Relaxed structures from a DFT study of interstitial Ga near the interface of amorphous Al2O3 on amorphous InGa3Zn2O8

They can include metastable forms and reference structures, such as a clean host or a free molecule. Learned potentials proposed many of the starting structures, and made any amorphous part.

A periodic cell (Al52Ga31In10O158Zn20, charge +2, net moment 1 μB), relaxed in r2SCAN:
271
Lattice="11 0 0 0 11 0 0 0 25.3497" pbc="T T T"
O 7.87 9.408 0.231
Ga 8.315 3.943 0.289
O 0.304 9.948 0.294
In 2.514 3.924 0.459
Zn 7.572 0.358 0.665
Zn 3.665 0.691 0.746
O 5.565 7.199 0.674
Ga 9.593 9.123 0.94
Ga 5.528 5.253 0.968
Ga 3.461 7.367 1
O 8.965 5.498 1.122
O 5.838 3.237 1.214
O 3.676 5.487 1.183
O 1.533 7.761 1.217
In 0.009 6.221 1.283
O 8.984 2.849 1.632
O 3.038 2.317 1.687
Zn 10.916 2.897 1.739
O 3.325 10.089 1.725
O 0.4 1.028 1.813
Zn 1.47 9.725 1.919
O 6.271 0.364 2.139
O 9.002 10.591 2.119
O 0.82 4.474 2.314
O 9.864 7.815 2.324
Ga 6.037 2.1 2.608
Zn 8.304 6.413 2.748
O 6.02 5.524 2.792
O 3.953 7.821 2.787
O 7.251 8.014 3.03
Ga 10.297 0.384 3.174
Zn 8.68 3.666 3.312
Ga 5.637 7.289 3.352
Ga 3.88 9.847 3.448
In 7.288 10.026 3.415
Ga 2.827 2.005 3.453
O 0.388 9.838 3.598
O 0.95 6.713 3.837
O 7.274 2.429 3.94
O 4.651 2.534 3.855
Zn 4.777 4.568 3.877
Ga 10.724 8.077 3.944
O 2.893 0.335 4.118
Ga 1.282 4.811 4.07
O 10.002 1.867 4.282
O 8.716 5.258 4.29
Zn 2.792 7.133 4.295
O 5.447 9.766 4.398
O 1.758 2.942 4.569
O 3.118 5.215 4.67
O 8.655 10.673 4.894
O 2.973 8.895 5.032
Zn 1.634 10.338 5.107
Ga 8.308 1.51 5.206
O 5.215 7.208 5.173
Ga 5.48 2.432 5.552
O 5.892 4.239 5.595
O 10.046 7.98 5.611
Zn 10.691 2.915 5.846
O 0.52 4.692 5.804
Ga 4.643 8.83 5.965
O 6.66 1.147 6.135
In 7.79 5.004 6.18
Zn 4.785 5.826 6.38
O 8.742 2.877 6.48
In 2.439 3.835 6.505
Zn 10.742 6.307 6.57
In 9.076 9.523 6.628
O 4.031 2.388 6.719
O 0.594 10.288 6.668
O 4.525 10.418 6.999
O 7.054 9.113 7.186
O 0.945 2.442 7.407
O 1.343 7.016 7.443
Ga 6.31 10.779 7.364
O 9.169 5.761 7.468
O 6.306 5.937 7.625
Zn 1.544 0.595 7.675
O 3.641 5.038 7.727
Ga 0.871 8.722 7.701
O 4.217 8 7.754
O 8.795 0.213 8.003
Ga 4.409 1.857 8.43
In 7.984 2.185 8.407
O 10.108 8.801 8.36
Zn 2.889 6.668 8.647
O 6.09 1.112 8.694
In 6.163 7.754 8.748
Ga 3.848 9.721 8.662
O 3.099 0.687 8.884
Ga 5.42 4.762 8.908
O 2.027 9.416 8.913
O 7.099 3.935 9.132
Ga 0.347 2.69 9.167
Zn 8.742 5.095 9.205
O 9.623 3.186 9.462
O 5.457 9.619 9.649
O 0.193 0.83 9.662
O 4.467 3.23 9.651
Ga 9.51 7.776 9.741
Ga 9.545 10.874 9.691
O 1.591 3.896 9.801
O 4.854 6.242 9.905
O 7.796 7.157 9.894
O 10.154 6.167 10.29
Zn 1.817 10.965 10.295
Zn 6.27 0.183 10.527
O 8.179 0.929 10.509
O 2.258 6.825 10.675
Ga 3.048 3.265 10.8
O 9.76 9.36 10.822
In 0.785 5.333 11.182
O 2.917 9.79 11.308
O 2.363 1.709 11.532
In 9.091 2.595 11.512
Zn 7.684 6.212 11.662
Ga 4.269 6.362 11.655
Ga 2.166 8.271 11.873
O 5.209 1.022 11.952
O 10.977 3.431 12.003
O 3.452 4.622 12.019
O 8.239 4.432 12.162
O 5.944 6.862 12.344
Zn 3.574 0.188 12.449
Ga 9.796 8.843 12.586
O 10.187 1.036 12.703
Ga 0.982 1.495 12.803
O 8.39 7.701 12.845
O 0.567 8.18 12.897
O 3.436 7.469 12.991
Ga 5.993 1.914 13.289
O 0.628 5.504 13.322
O 7.849 2.019 13.378
Ga 6.666 8.2 13.44
O 1.931 0.035 13.514
O 5.953 3.705 13.678
Al 0.007 3.927 13.73
Zn 4.078 4.215 13.746
O 6.572 10.026 13.698
Al 7.814 4.037 13.827
Ga 8.946 0.638 14.039
O 9.516 9.879 14.074
O 1.137 2.667 14.189
Al 0.699 6.964 14.238
O 9.506 3.742 14.654
O 7.533 5.566 14.762
Al 3.743 7.498 14.783
O 5.414 1.369 15.023
O 5.763 7.605 15.038
O 4.206 5.711 15.052
Al 2.047 10.481 15.147
O 10.268 7.24 15.195
O 3.356 9.275 15.174
Al 6.357 10.85 15.219
O 2.083 6.806 15.273
O 3.291 3.437 15.492
Al 5.913 5.773 15.592
Al 9.839 8.966 15.561
O 7.986 0.454 15.73
Al 8.722 6.49 15.77
O 0.57 9.713 15.841
Al 1.586 2.545 15.928
Al 2.55 5.157 15.899
O 8.247 8.236 16.024
O 2.368 0.937 16.108
Al 4.829 2.722 16.132
O 0.872 4.287 16.11
O 10.823 1.851 16.492
Al 9.937 3.569 16.488
O 5.906 4.114 16.46
O 5.743 9.832 16.472
Al 6.56 8.22 16.71
Al 4.096 9.364 16.792
O 9.083 5.171 16.915
Ga 10.648 10.98 16.947
O 8.225 2.849 17.027
O 6.817 6.381 17.116
O 4.276 7.67 17.109
Al 8.019 1.173 17.407
Al 7.421 4.405 17.378
O 2.788 5.33 17.633
O 4.484 1.969 17.651
O 3.057 10.245 17.802
O 1.814 2.679 17.897
Al 2.864 1.102 17.95
Al 3.124 6.952 18.221
O 6.649 0.596 18.319
O 10.433 3.572 18.329
Al 1.355 4.447 18.336
O 1.669 7.915 18.311
O 9.455 0.706 18.439
O 6.938 8.567 18.423
O 0.991 0.337 18.467
Al 0.16 1.997 18.537
O 0.256 5.81 18.573
O 10.633 9.234 18.631
Al 1.608 9.604 18.645
Al 7.375 6.874 18.919
Al 9.602 5.14 18.981
O 9.131 6.947 19.04
Al 10.926 7.472 19.03
O 7.646 4.836 19.082
Al 5.296 1.618 19.23
Al 6.469 10.062 19.371
Al 9.535 10.258 19.569
O 3.524 1.024 19.698
O 4.821 9.362 19.698
O 3.627 6.82 19.883
O 1.975 4.366 20.119
O 6.102 6.483 20.093
O 6.147 2.913 20.169
O 0.616 1.986 20.284
O 8.003 10.035 20.296
O 2.071 9.847 20.416
Al 6.275 4.722 20.537
O 5.791 0.473 20.603
Al 1.005 0.309 20.68
O 9.902 4.815 20.712
Al 5.02 7.851 20.71
Al 3.99 10.589 20.712
O 0.31 7.494 20.771
Al 3.073 5.539 20.916
O 10.435 10.586 20.994
Al 1.452 3.134 21.28
O 4.5 4.604 21.384
Al 6.719 1.754 21.581
Al 0.169 5.835 21.637
Al 1.794 8.139 21.666
O 6.309 8.587 21.722
O 3.612 8.377 21.898
O 8.393 2.421 21.969
O 7.29 4.947 22.05
O 1.937 6.283 22.046
Al 7.648 9.614 21.997
Al 8.96 4.293 22.139
O 2.796 2.515 22.288
O 1.166 0.433 22.406
O 0.516 4.03 22.434
O 4.015 0.007 22.505
Al 4.26 3.439 22.689
O 7.103 0.171 22.798
O 9.169 9.104 22.806
Al 10.673 10.262 22.765
O 5.739 2.509 22.869
O 9.871 6.01 22.88
Al 2.632 0.917 23.142
O 0.89 8.891 23.082
O 5.046 6.47 23.297
Al 6.62 5.841 23.438
Al 4.284 8.002 23.485
Al 8.787 1.795 23.595
Al 9.312 7.495 23.611
Al 5.473 10.863 23.565
O 10.077 0.611 23.976
O 9.345 3.64 23.953
Al 0.11 4.028 24.118
O 7.632 7.158 24.069
O 5.441 9.209 24.199
O 4.121 3.548 24.445
O 2.955 8.048 24.64
O 2.212 0.622 24.781
Al 5.773 2.652 24.778
O 6.687 4.641 24.813
Al 1.143 8.426 24.828
O 5.185 0.931 24.925
O 7.591 1.996 24.893
O 0.98 5.239 25.015
O 10.354 7.748 25.021
O 0.608 2.664 25.13
Al 6.641 8.248 25.101
Al 0.51 0.813 25.315

A periodic cell (Al52Ga31In10O158Zn20, charge +3), relaxed in r2SCAN:
271
Lattice="11 0 0 0 11 0 0 0 25.3497" pbc="T T T"
Ga 8.325 3.953 0.25
O 7.91 9.482 0.211
O 0.324 9.993 0.299
O 5.516 7.232 0.45
In 2.512 3.948 0.479
Zn 7.589 0.419 0.682
Zn 3.687 0.714 0.729
Ga 5.536 5.301 0.928
Ga 9.622 9.164 0.93
Ga 3.48 7.405 0.972
O 8.976 5.516 1.079
O 5.922 3.294 1.228
O 3.689 5.526 1.159
O 1.563 7.795 1.187
In 0.031 6.253 1.282
O 3.11 2.35 1.689
O 8.972 2.88 1.654
Zn 10.897 2.94 1.748
O 3.365 10.108 1.706
O 0.441 1.08 1.805
Zn 1.51 9.74 1.905
O 9.042 10.614 2.147
O 6.308 0.396 2.155
O 0.859 4.49 2.308
O 9.88 7.838 2.303
Ga 6.049 2.125 2.615
O 6.035 5.579 2.74
Zn 8.311 6.449 2.689
O 4.003 7.843 2.758
O 7.239 8.063 2.87
Ga 10.372 0.405 3.152
Zn 8.621 3.705 3.306
Ga 5.675 7.323 3.36
Ga 3.927 9.872 3.428
In 7.341 10.04 3.412
Ga 2.87 2.02 3.45
O 0.428 9.848 3.589
O 0.971 6.74 3.797
O 4.684 2.552 3.876
Zn 4.82 4.6 3.862
Ga 10.731 8.095 3.93
O 7.262 2.41 4.004
O 2.924 0.345 4.103
Ga 1.331 4.84 4.061
O 10.04 1.835 4.292
O 8.684 5.302 4.257
Zn 2.804 7.166 4.254
O 5.497 9.79 4.381
O 1.81 2.963 4.571
O 3.165 5.261 4.66
O 3.044 8.907 5.009
O 8.61 10.673 4.989
Zn 1.686 10.335 5.103
Ga 8.359 1.515 5.219
O 5.353 7.22 5.177
Ga 5.544 2.457 5.573
O 5.908 4.276 5.572
O 9.981 7.96 5.554
Zn 10.736 2.943 5.806
O 0.55 4.712 5.773
Ga 4.725 8.837 5.935
In 7.787 5.068 6.151
O 6.754 1.253 6.357
Zn 4.773 5.871 6.383
O 8.814 2.904 6.454
In 2.469 3.815 6.506
Zn 10.733 6.317 6.528
O 0.608 10.235 6.641
In 9.092 9.52 6.68
O 4.102 2.39 6.753
O 4.598 10.405 6.993
O 7.079 9.1 7.237
O 0.941 2.47 7.403
O 1.391 6.97 7.351
O 9.195 5.705 7.474
Ga 6.354 10.757 7.487
O 6.311 5.891 7.64
Zn 1.441 0.588 7.685
O 3.656 5.02 7.736
O 4.232 7.938 7.663
Ga 0.911 8.668 7.66
O 10.139 8.607 8.224
O 8.761 0.185 8.296
In 7.93 2.16 8.268
Ga 4.411 1.774 8.456
Zn 2.865 6.65 8.638
Ga 3.813 9.654 8.577
In 6.149 7.709 8.744
O 3.074 0.598 8.823
O 6.08 1.022 8.877
Ga 5.371 4.705 8.889
O 2.046 9.262 8.943
O 7.065 3.858 9.128
Ga 0.312 2.615 9.168
Zn 8.68 5.025 9.175
O 0.256 0.729 9.493
O 9.542 3.001 9.53
Ga 9.576 7.643 9.63
O 4.417 3.175 9.656
O 5.313 9.468 9.665
O 7.826 7.147 9.848
O 1.523 3.823 9.869
O 4.873 6.191 9.918
Ga 9.581 10.842 9.991
O 10.121 6.022 10.279
Zn 1.829 10.884 10.265
O 2.241 6.752 10.681
O 10.105 9.133 10.728
Zn 6.032 10.945 10.661
Ga 3.02 3.21 10.832
O 7.954 10.903 11.027
In 0.762 5.269 11.238
O 2.871 9.78 11.381
O 2.308 1.658 11.54
In 9.095 2.749 11.588
Zn 7.641 6.255 11.58
Ga 4.27 6.326 11.655
Ga 2.159 8.22 11.851
O 10.13 0.838 11.96
O 3.495 4.565 12.048
O 5.106 0.909 12.155
O 10.965 3.389 12.171
O 8.175 4.505 12.183
O 5.945 6.901 12.334
Ga 9.926 8.613 12.46
Zn 3.388 0.196 12.58
Ga 0.789 1.453 12.674
Ga 8.445 0.036 12.819
O 8.413 7.653 12.825
O 3.441 7.449 12.966
O 0.631 8.091 12.975
O 7.874 1.782 13.163
O 0.595 5.479 13.333
Ga 6.035 1.875 13.358
Ga 6.716 8.146 13.497
O 1.68 10.969 13.53
O 6.038 3.666 13.748
Zn 4.142 4.165 13.77
O 9.562 9.879 13.781
O 6.879 10.078 13.76
Al 7.795 4.218 13.865
Al 0.076 3.921 13.97
O 1.02 2.446 14.187
Al 0.667 6.885 14.311
O 9.399 3.748 14.672
Al 3.686 7.534 14.731
O 7.449 5.703 14.77
O 4.179 5.726 15.03
O 5.671 7.677 15.022
O 5.674 1.395 15.186
O 10.187 7.227 15.208
O 3.161 9.287 15.214
Al 1.82 10.51 15.191
O 2.075 6.835 15.308
Al 9.668 8.938 15.282
Al 6.622 10.873 15.344
O 3.339 3.373 15.487
Al 5.851 5.843 15.644
O 0.937 4.327 15.755
Al 1.576 2.563 15.885
Al 2.577 5.169 15.874
Al 8.605 6.537 15.895
O 0.096 9.954 15.877
O 8.145 8.326 15.96
O 8.232 0.204 16.13
O 2.242 0.927 16.169
Al 4.855 2.7 16.238
O 5.703 9.881 16.417
Ga 10.097 0.328 16.535
O 10.759 1.991 16.453
Al 9.662 3.48 16.523
O 5.813 4.202 16.541
Al 6.447 8.281 16.814
Al 4.045 9.44 16.761
O 8.956 5.112 16.897
O 7.98 2.765 17.041
O 6.843 6.462 17.119
O 4.383 7.763 17.177
Al 7.323 4.386 17.459
O 2.875 5.38 17.618
Al 7.864 1.15 17.672
O 4.383 1.959 17.745
O 2.96 10.227 17.798
O 1.724 2.794 17.889
Al 2.769 1.063 18.023
O 10.111 3.45 18.332
Al 3.214 7.018 18.272
O 1.691 7.878 18.289
O 6.489 0.524 18.445
O 9.486 0.674 18.354
Al 1.616 4.5 18.518
O 6.981 8.604 18.493
Al 0.115 2.042 18.568
O 0.301 5.658 18.572
O 10.657 9.166 18.619
Al 1.49 9.597 18.62
O 1.031 0.422 18.655
Al 9.61 5.052 19.023
Al 7.417 6.909 18.954
O 9.183 6.875 18.954
Al 10.973 7.389 18.987
O 7.616 4.839 19.128
Al 5.189 1.526 19.352
Al 9.642 10.26 19.525
Al 6.449 9.979 19.647
O 4.76 9.334 19.708
O 3.454 0.92 19.808
O 3.663 6.835 19.954
O 6.143 6.509 20.117
O 6.09 2.926 20.159
O 2.126 4.401 20.23
O 0.592 2.126 20.317
O 8.12 10.228 20.283
O 1.995 9.768 20.409
Al 1.079 0.408 20.581
Al 6.283 4.739 20.553
O 5.83 0.489 20.75
O 0.331 7.445 20.735
O 9.934 4.822 20.756
Al 5.079 7.831 20.816
Al 3.819 10.365 20.821
O 10.51 10.66 20.949
Al 3.156 5.609 21.069
Al 1.478 3.176 21.352
O 6.448 8.841 21.446
Al 6.745 1.839 21.536
O 4.563 4.624 21.479
Al 1.773 8.211 21.62
Al 0.199 5.868 21.691
O 8.4 2.481 21.941
O 3.614 8.61 21.877
Al 7.801 9.763 21.975
O 7.299 4.978 22.052
O 1.986 6.398 22.113
Al 8.962 4.319 22.172
O 1.239 0.481 22.333
O 2.82 2.554 22.334
O 0.599 4.136 22.482
O 4.035 0.056 22.553
Al 4.298 3.415 22.721
Al 10.757 10.34 22.709
O 5.152 6.789 22.846
O 9.254 9.161 22.779
O 7.301 0.28 22.887
O 5.762 2.464 22.894
O 9.882 6.067 22.89
O 0.917 8.947 23.064
Al 2.655 0.952 23.152
Al 6.599 5.949 23.368
Al 5.55 0.022 23.518
Al 8.701 1.683 23.524
Al 4.29 8.185 23.466
Al 9.338 7.559 23.596
O 10.122 0.652 23.934
O 9.356 3.692 23.938
O 7.633 7.253 23.998
Al 0.105 4.075 24.142
O 5.538 9.327 24.087
O 4.162 3.595 24.467
O 2.984 8.118 24.617
O 2.216 0.664 24.783
Al 5.803 2.704 24.81
O 6.643 4.732 24.753
Al 1.154 8.473 24.807
O 7.625 2.072 24.901
O 5.244 0.977 24.962
O 0.998 5.282 25.027
O 10.372 7.797 25.012
O 0.619 2.712 25.145
Al 6.674 8.346 25.052
Al 0.517 0.86 25.307

A periodic cell (Al52Ga31In10O158Zn20, charge +3), relaxed in r2SCAN:
271
Lattice="11 0 0 0 11 0 0 0 25.3497" pbc="T T T"
O 7.894 9.412 0.246
Ga 8.356 3.93 0.257
O 0.331 9.965 0.314
In 2.523 3.924 0.455
O 5.589 7.192 0.631
Zn 7.568 0.353 0.726
Zn 3.638 0.709 0.724
Ga 5.548 5.246 0.961
Ga 3.481 7.365 1.002
Ga 9.622 9.141 0.951
O 8.976 5.495 1.141
O 5.853 3.227 1.23
O 3.698 5.487 1.186
O 1.563 7.763 1.218
In 0.021 6.235 1.301
O 3.056 2.337 1.7
O 8.953 2.861 1.666
Zn 10.894 2.927 1.74
O 3.346 10.117 1.732
O 0.412 1.06 1.793
Zn 1.499 9.714 1.916
O 6.276 0.37 2.184
O 9.012 10.59 2.16
O 9.878 7.83 2.347
O 0.8 4.491 2.366
Ga 6.021 2.103 2.635
Zn 8.323 6.458 2.726
O 6.029 5.523 2.79
O 3.982 7.841 2.783
O 7.247 8.035 3.023
Ga 10.348 0.4 3.141
Zn 8.597 3.749 3.286
Ga 5.65 7.283 3.352
In 7.303 10.03 3.447
Ga 2.827 2.032 3.465
Ga 3.905 9.893 3.451
O 0.408 9.851 3.6
O 4.651 2.55 3.896
Zn 4.77 4.583 3.873
O 0.964 6.752 3.884
O 7.242 2.446 3.995
Ga 10.726 8.106 3.965
O 2.897 0.365 4.124
Ga 1.297 4.852 4.1
O 10.035 1.828 4.286
O 8.696 5.311 4.299
Zn 2.809 7.177 4.288
O 5.458 9.848 4.43
O 1.776 2.966 4.609
O 3.137 5.254 4.699
O 3.003 8.933 5.033
O 8.583 10.701 4.987
Zn 1.646 10.36 5.105
Ga 8.347 1.551 5.191
O 5.257 7.255 5.178
Ga 5.511 2.481 5.586
O 5.886 4.293 5.602
O 10.016 8.011 5.623
Zn 10.761 2.913 5.788
O 0.539 4.717 5.832
Ga 4.681 8.885 5.96
In 7.767 5.094 6.174
O 6.736 1.289 6.344
O 8.818 2.941 6.427
Zn 4.747 5.877 6.365
In 2.45 3.84 6.546
Zn 10.721 6.325 6.542
In 9.027 9.537 6.662
O 0.591 10.327 6.659
O 4.082 2.43 6.787
O 4.545 10.467 7.024
O 7.007 9.14 7.18
O 0.935 2.458 7.426
O 9.146 5.827 7.499
O 1.288 7.047 7.453
Ga 6.313 10.809 7.475
O 6.276 5.98 7.625
Zn 1.539 0.617 7.682
O 4.174 8.021 7.725
Ga 0.86 8.765 7.68
O 3.634 5.082 7.755
O 8.664 0.202 8.233
In 7.908 2.205 8.214
O 10.1 8.876 8.356
Ga 4.42 1.86 8.5
Zn 2.831 6.708 8.643
Ga 3.805 9.739 8.638
In 6.109 7.783 8.719
O 3.078 0.701 8.901
O 6.086 1.093 8.868
Ga 5.362 4.78 8.875
O 2.007 9.416 8.929
O 7.054 3.924 9.003
Zn 8.745 4.974 9.148
Ga 0.313 2.644 9.186
O 9.528 3.034 9.464
O 0.173 0.784 9.639
O 4.438 3.257 9.694
Ga 9.528 7.759 9.66
O 5.361 9.583 9.671
O 1.546 3.876 9.812
Ga 9.553 10.786 9.824
O 4.883 6.254 9.941
O 7.763 7.432 9.884
O 10.001 6.113 10.294
Zn 1.802 10.957 10.314
Zn 6.148 0.053 10.641
O 2.12 6.841 10.596
Ga 3.005 3.277 10.836
O 9.977 9.233 10.855
O 8.114 0.387 11.076
In 0.724 5.371 11.152
Zn 7.755 6.301 11.444
O 2.889 9.82 11.367
In 9.092 2.638 11.526
O 2.349 1.705 11.574
Ga 4.436 6.291 11.71
Ga 2.236 8.226 11.829
O 10.913 3.539 11.933
O 8.031 4.411 11.914
O 5.208 0.932 12.148
O 3.503 4.62 12.055
O 10.184 1.021 12.404
O 6.092 6.763 12.409
Zn 3.501 0.182 12.573
Ga 10.011 8.614 12.592
Ga 0.933 1.424 12.801
O 8.522 7.591 12.826
Ga 8.584 0.01 12.935
O 3.561 7.461 12.9
O 0.742 8.133 12.987
O 0.477 5.565 13.314
Ga 6.04 1.875 13.425
Ga 6.842 8.082 13.525
O 1.837 0.025 13.61
Al 7.675 4.414 13.619
O 7.889 1.596 13.668
O 6.03 3.68 13.666
Al 10.928 3.962 13.671
O 6.95 10.011 13.704
Zn 4.114 4.178 13.781
O 9.694 9.862 13.928
O 1.072 2.705 14.091
O 9.236 3.685 14.259
Al 0.704 6.936 14.337
O 7.484 5.785 14.698
Al 3.782 7.559 14.691
O 4.261 5.752 15.014
O 5.758 7.7 15.04
O 3.35 9.313 15.104
O 5.547 1.372 15.175
O 2.165 6.845 15.249
O 10.273 7.31 15.284
Al 1.958 10.505 15.271
Al 6.627 10.886 15.277
Ga 8.938 2.094 15.361
O 3.324 3.456 15.504
Al 9.873 9.118 15.556
Al 5.911 5.877 15.67
Al 1.47 2.618 15.841
Al 8.672 6.6 15.835
O 0.95 4.477 15.88
Al 2.657 5.217 15.895
O 8.236 0.295 15.994
O 8.262 8.402 15.995
O 2.216 1.046 16.129
O 0.499 9.748 16.067
Al 4.843 2.73 16.248
O 10.575 2.349 16.253
O 5.784 9.883 16.42
O 5.885 4.218 16.503
O 9.04 5.058 16.685
Al 4.124 9.408 16.722
Al 6.611 8.331 16.784
O 7.843 2.594 16.864
Al 10.537 4.14 16.963
O 6.964 6.497 17.069
O 4.335 7.726 17.142
Al 7.49 4.255 17.335
O 2.846 10.175 17.549
Al 7.97 1.013 17.657
O 4.336 1.979 17.731
O 2.89 5.383 17.651
Al 1.088 9.591 17.841
O 1.536 2.798 17.86
Al 2.7 1.001 17.971
O 1.536 7.858 18.143
Al 3.115 7.077 18.232
O 6.522 0.48 18.426
O 0.218 5.425 18.385
O 9.931 3.369 18.484
O 7.015 8.562 18.507
O 10.416 9.051 18.458
O 0.986 0.307 18.581
O 9.438 0.737 18.554
Al 10.9 1.869 18.602
Al 1.723 4.433 18.58
Al 7.403 6.833 18.909
Al 10.924 7.332 18.947
O 7.609 4.752 19.041
O 9.179 6.724 19.035
Al 5.183 1.481 19.287
Al 9.499 4.929 19.255
Al 9.594 10.223 19.491
O 4.763 9.321 19.617
Al 6.462 9.971 19.607
O 3.448 0.853 19.705
O 3.58 6.813 19.896
O 6.094 6.429 20.049
O 6.073 2.869 20.149
O 0.608 1.987 20.283
O 2.094 4.353 20.279
O 8.095 10.161 20.326
Al 1.111 0.221 20.509
Al 6.232 4.677 20.538
O 0.419 7.28 20.644
O 2.114 9.714 20.557
O 5.776 0.431 20.721
Al 5.037 7.826 20.651
Al 3.823 10.35 20.761
O 9.929 4.708 20.904
O 10.56 10.435 20.893
Al 3.142 5.592 21.072
Al 1.456 3.036 21.361
O 4.545 4.591 21.444
O 6.412 8.696 21.433
Al 6.678 1.777 21.522
Al 1.83 8.177 21.582
Al 0.259 5.801 21.766
O 3.727 8.386 21.873
O 8.356 2.34 22
O 7.295 4.899 22.033
Al 7.759 9.615 21.974
Al 8.899 4.124 22.229
O 2.014 6.358 22.161
O 1.173 0.471 22.305
O 2.86 2.457 22.287
O 0.671 4.057 22.516
O 4.011 10.936 22.541
Al 4.285 3.387 22.717
Al 10.768 10.257 22.672
O 9.237 9.094 22.784
O 7.233 0.134 22.903
O 5.757 2.443 22.89
O 10.018 6.089 22.965
Al 2.627 0.863 23.11
O 0.929 8.873 23.062
O 5.115 6.504 23.21
Al 6.66 5.823 23.432
Al 8.567 1.387 23.516
Al 4.307 7.999 23.486
Al 9.371 7.523 23.636
Al 5.488 10.868 23.555
O 10.082 0.536 23.924
O 9.341 3.759 23.968
O 7.67 7.163 24.029
Al 0.095 4.072 24.149
O 5.535 9.184 24.101
O 4.154 3.537 24.464
O 2.998 8.078 24.651
O 2.191 0.638 24.756
Al 5.795 2.626 24.81
O 6.698 4.63 24.812
Al 1.167 8.436 24.818
O 5.207 0.899 24.947
O 7.616 1.96 24.905
O 0.572 2.681 25.144
O 1.008 5.246 25.066
O 10.375 7.781 25.067
Al 6.686 8.242 25.081
Al 0.491 0.828 25.288
